Computed values

Calculations on NbPt (P4/mmm) with DFT-HSE06 yield a DOS within ~0.2 eV of EF of 0.424 states/eV per atom, a mean Fermi speed of 7.624 10⁵ m/s, a G_Hill of 134.9 GPa, a Young's modulus E in the Hill approximation of 344.1 GPa, an elastic stiffness constant C11 of 501.9 GPa and an elastic stiffness constant C12 of 84.49 GPa.
With r²SCAN+rVV10, we obtain for AgYGaSn (Pmmm) (using the MgYGaSn cell parameters) a DOS within ~0.2 eV of EF of 0.360 states/eV per atom and a mean Fermi speed of 7.967 10⁵ m/s.
With DFT-r2SCAN, we obtain for BaAl2AgSi (I4mm) a DOS within ~0.2 eV of EF of 0.270 states/eV per atom, an isotropically averaged Drude plasma energy of 3.693 eV, an intraband plasma frequency ωp (E ∥ ab) of 4.421 eV, a Drude plasma energy ħω_p along the c axis of 1.354 eV, a ρ0λ averaged over transport directions of 26.90 10⁻¹⁶ Ω m² and an in-plane ρλ product of 18.83 10⁻¹⁶ Ω m².
With DFT (LDA), we obtain for Ca4Au2SbP (P2/m) (using the Ca4Au2AsP cell parameters) a DOS within ~0.2 eV of EF of 0.249 states/eV per atom.
With OFR2, we obtain for L12 Ni3Sn (Pm-3m) a DOS within ~0.2 eV of EF of 0.682 states/eV per atom and a mean Fermi speed of 1.474 10⁵ m/s.
With DFT-r2SCAN, we obtain for SrMgZn2Al2 (P-3m1) a DOS within ~0.2 eV of EF of 0.376 states/eV per atom, an isotropically averaged Drude plasma energy of 5.018 eV, an intraband plasma frequency ωp (E ∥ ab) of 5.232 eV, a Drude plasma energy ħω_p along the c axis of 4.559 eV, a ρ0λ averaged over transport directions of 15.63 10⁻¹⁶ Ω m² and an in-plane ρλ product of 14.30 10⁻¹⁶ Ω m².
Calculations on BaCo2SbAs (I4mm) with DFT-PBEsol yield a DOS within ~0.2 eV of EF of 0.914 states/eV per atom, a G_Hill of 37.36 GPa, a Young's modulus E in the Hill approximation of 95.94 GPa, an elastic stiffness constant C11 of 126.2 GPa, an elastic stiffness constant C12 of 39.14 GPa and an elastic stiffness constant C13 of 62.16 GPa.
With DFT-PBEsol, we obtain for Ni6Ge2Si (P-62m) (-1% (0001) biaxial strain) a DOS within ~0.2 eV of EF of 0.303 states/eV per atom, an E_strained − E_unstrained of 0.235 meV atom⁻¹ and an average in-plane stress (tensile positive) of -0.467 GPa.
With mBEEF, we obtain for Hf3S2SeTe3 (R3) (-3% (0001) biaxial strain) a DOS within ~0.2 eV of EF of 0.242 states/eV per atom.
Calculations on MoAl (P4/mmm) with DFT-r2SCAN yield a DOS within ~0.2 eV of EF of 0.592 states/eV per atom and a mean Fermi speed of 7.409 10⁵ m/s.
With HSEsol, we obtain for MoPt2-type VPt2 (Immm) (-2.25% equibiaxial strain in (010), other strain components zero) a DOS within ~0.2 eV of EF of 0.436 states/eV per atom, a mean Fermi speed of 7.207 10⁵ m/s, an E_strained − E_unstrained of 30.62 meV atom⁻¹ and an average in-plane stress (tensile positive) of -16.86 GPa.
With HSE03, we obtain for Ti2N (P-3m1) ([11-20], [1-100] shear strain component = +3.6%) a DOS within ~0.2 eV of EF of 0.752 states/eV per atom, a mean Fermi speed of 2.846 10⁵ m/s, an E_strained − E_unstrained of 8.447 meV atom⁻¹ and a σ_shear of 6.109 GPa.
With rVV10, we obtain for Ge3S2Se3Te (P3m1) (using the Hf3S2Se3Te cell parameters) a DOS within ~0.2 eV of EF of 0.448 states/eV per atom.
With DFT (LDA), we obtain for Sc2TiNbGe2 (P-4m2) a DOS within ~0.2 eV of EF of 0.871 states/eV per atom.
Calculations on Pd2AuIn (P4/mmm) with DFT (LDA) yield a DOS within ~0.2 eV of EF of 0.172 states/eV per atom and a mean Fermi speed of 6.490 10⁵ m/s.
Calculations on Ti2Co3Cu (R-3m) with AM05 yield a DOS within ~0.2 eV of EF of 1.433 states/eV per atom, a spin polarization near EF of -26.97 % and a max. atomic spin moment ms of 0.449 μ_B.
Calculations on PtCo2Pd (P4mm) (using the FeCo2Pd cell parameters) with HLE17 yield a DOS within ~0.2 eV of EF of 0.739 states/eV per atom, a mean Fermi speed of 4.333 10⁵ m/s, a spin polarization near EF of -67.20 % and a max. atomic spin moment ms of 1.828 μ_B.
Calculations on HfNbSi2C4 (P3m1) (-0.75% biaxial strain in the (0001) plane) with MS2 yield a DOS within ~0.2 eV of EF of 0.376 states/eV per atom.
Calculations on BaPtZn2Ga (I4mm) with DFT-r2SCAN yield a DOS within ~0.2 eV of EF of 0.454 states/eV per atom, an isotropically averaged Drude plasma energy of 4.137 eV, an intraband plasma frequency ωp (E ∥ ab) of 4.184 eV, a Drude plasma energy ħω_p along the c axis of 4.040 eV, a ρ0λ averaged over transport directions of 19.15 10⁻¹⁶ Ω m² and an in-plane ρλ product of 18.43 10⁻¹⁶ Ω m².
Calculations on BaSrPd2Ga2Sn4 (Amm2) with rMS-RPBEl yield a DOS within ~0.2 eV of EF of 0.358 states/eV per atom.
With HSE12+SOC, we obtain for Mg2InN (R-3m) a DOS within ~0.2 eV of EF of 0.151 states/eV per atom and a mean Fermi speed of 6.582 10⁵ m/s.
With DFT-r2SCAN, we obtain for PtIr2 (P-3m1) a DOS within ~0.2 eV of EF of 1.099 states/eV per atom, a mean Fermi speed of 4.974 10⁵ m/s, an isotropically averaged Drude plasma energy of 8.474 eV, an intraband plasma frequency ωp (E ∥ ab) of 8.741 eV, a Drude plasma energy ħω_p along the c axis of 7.914 eV and a ρ0λ averaged over transport directions of 4.586 10⁻¹⁶ Ω m².
Calculations on BaCaPd2Al4 (Amm2) with DFT-r2SCAN yield a DOS within ~0.2 eV of EF of 0.366 states/eV per atom.
With DFT-HSE06, we obtain for Ru2W3CN4 (P3m1) (on the lattice of Ti2W3CN4) a DOS within ~0.2 eV of EF of 0.257 states/eV per atom.
Calculations on TiCoIrSn (I-4m2) with AM05 (remark: doubtful: the average over energy may be far from the value at the Fermi level itself, and can even change the other way) yield a DOS within ~0.2 eV of EF of 0.714 states/eV per atom and a mean Fermi speed of 1.794 10⁵ m/s.
Calculations on TaPd2 (I4/mmm) with DFT (LDA) yield a DOS within ~0.2 eV of EF of 0.531 states/eV per atom and a mean Fermi speed of 3.992 10⁵ m/s.
With DFT-r2SCAN, we obtain for Pd3Sn (Pmmn) (using the Ag3Sn cell parameters) a DOS within ~0.2 eV of EF of 0.428 states/eV per atom.
With r²SCAN+SOC, we obtain for BaMgPd2Zn2 (P-3m1) (+1% (11-20) biaxial strain) a DOS within ~0.2 eV of EF of 0.403 states/eV per atom, an E_strained − E_unstrained of 0.845 meV atom⁻¹ and an average in-plane stress (tensile positive) of 0.698 GPa.
With DFT-HSE06, we obtain for TaNbMo2 (F-43m) a DOS within ~0.2 eV of EF of 0.668 states/eV per atom and a mean Fermi speed of 7.116 10⁵ m/s.
With optB88-vdW, we obtain for L12-ordered Pt3Ni a DOS within ~0.2 eV of EF of 1.683 states/eV per atom, a mean Fermi speed of 2.787 10⁵ m/s and a max. atomic spin moment ms of 0.722 μ_B.
With LAK, we obtain for CaNi2Ge2 (I4/mmm) a DOS within ~0.2 eV of EF of 0.620 states/eV per atom.
With DFT-r2SCAN, we obtain for InAl3N3P (Amm2) (using the GaAl3N3P cell parameters) a DOS within ~0.2 eV of EF of 0.070 states/eV per atom.